Simulation summary

cubic BaInO₃ (space group Pm3̄m), neutral Ba_In, cell size N_atoms = 35
functional: GGA-PBEsol
density of states within about 0.4 eV of the Fermi level: 0.604 states/eV per atom

hexagonal Cs₄Rb₂SbBi (space group P6̄m2)
functional: GGA-PBEsol
density of states within about 0.4 eV of the Fermi level: 0.665 states/eV per atom

Ba5Ag2Sn (space group Fmmm), neutral Ag interstitial, 32-atom cell
functional: r2SCAN meta-GGA
density of states within about 0.4 eV of the Fermi level: 0.852 states/eV per atom

rhombohedral Sn₄GeSi₃ (space group R3m), neutral V_Si (next to 4 Si), cell size N_atoms = 32
functional: DFT-LDA
remark: doubtful: the average over energy may be far from the value at the Fermi level itself, and can even change the other way
density of states within about 0.4 eV of the Fermi level: 0.208 states/eV per atom

TaB2 (space group P-3m1)
functional: HSE06 hybrid DFT
density of states within about 0.4 eV of the Fermi level: 0.290 states/eV per atom

L12 AlCu₃
functional: GGA-PBEsol
density of states within about 0.4 eV of the Fermi level: 0.299 states/eV per atom

tetragonal ScHf₂Pt₂ (space group P4/mbm)
functional: optB88-vdW
density of states within about 0.4 eV of the Fermi level: 0.941 states/eV per atom

monoclinic PdAu₂Al₆ (space group C2/m)
functional: HSE06 hybrid DFT
density of states within about 0.4 eV of the Fermi level: 0.282 states/eV per atom

L12 FePd₃, Ni_Fe, 12.5% Ni doping
functional: r2SCAN meta-GGA
density of states within about 0.4 eV of the Fermi level: 0.774 states/eV per atom
spin polarisation near the Fermi level: -45.25 %
net spin moment of the cell: 31.99 μB
largest spin moment on one atom: 3.567 μB

MnAl (space group Pm-3m), Ge substituting for Mn, 1 in 16
functional: GGA-PBEsol
density of states within about 0.4 eV of the Fermi level: 0.984 states/eV per atom
spin polarisation near the Fermi level: -67.08 %
net spin moment of the cell: 26.14 μB
largest spin moment on one atom: 2.311 μB

Mo3WTe8 (space group Pm)
functional: rVV10
density of states within about 0.4 eV of the Fermi level: 0.354 states/eV per atom
energy of mixing from MoTe2 and WTe2 in the P21/m structure: 0.172 meV/atom

orthorhombic In₃GaN₂As₂ (space group Cmm2)
functional: GGA-PBEsol
density of states within about 0.4 eV of the Fermi level: 0.172 states/eV per atom

hexagonal FeCo₃Ni₃ (space group P6₃/m), neutral Fe_Ni, cell size N_atoms = 28
functional: HSE12s
remark: doubtful: the cells may be in different spin or electronic states, so their differences needn't come from the stated change
density of states within about 0.4 eV of the Fermi level: 0.233 states/eV per atom
spin polarisation near the Fermi level: -15.03 %
net spin moment of the cell: 51.69 μB
largest spin moment on one atom: 3.568 μB

Mn5Si3-type Zr₅Si₃, Cr_Zr (8-fold site), 5% Cr doping
functional: r2SCAN meta-GGA
density of states within about 0.4 eV of the Fermi level: 0.526 states/eV per atom

tetragonal LaTaGe (space group P4/nmm)
functional: r2SCAN+SOC
density of states within about 0.4 eV of the Fermi level: 0.695 states/eV per atom

trigonal Ca₃Cu₂Zn₂Sb₄ (space group P3̄m1), neutral Zn_Sb (4-fold site), cell size N_atoms = 44
functional: HSE03
density of states within about 0.4 eV of the Fermi level: 0.149 states/eV per atom